First-principles data

HSE06 run on Sr10N5Br4Cl in R-3m finished: calculated band gap with SOC = 2.89 eV
r²SCAN run on Al₃CrZr₂ in P6₃/mmc finished: unsigned quadrupole coupling constant (QCC) of Cr = 9.16 MHz, position of the highest-frequency peak in the chromium NQR spectrum = 4.58 MHz, Vzz(Al) = -1.54 ×10²¹ V/m², (Vxx − Vyy)/Vzz at the Al site = 0.07, unsigned quadrupole coupling constant (QCC) of Al = 5.48 MHz, position of the highest-frequency peak in the aluminum NQR spectrum = 1.64 MHz